Computed values

DFT-HSE06 gives Hf on Al's site next to a vacancy of N in wurtzite AlN (P63mc) (charge -1, spin 1/2, about C1 symmetry, nucleus: Al with 3 N at 1.93 to 1.95 Å, 2.83 Å from the atom with the most spin) an e²qQ/h of ²⁷Al of -5.20 MHz, an asymmetry parameter η of 0.46, a ∫(ρ↑ − ρ↓) dV over the atom's Voronoi cell of 0.164 electrons, a l = 0 projected spin population in the atom's PAW sphere of 0.027 electrons, a l = 1 component of the spin population in the atom's PAW sphere of 0.035 electrons and an atomic d spin population ρ_d (PAW sphere) of 0.005 electrons.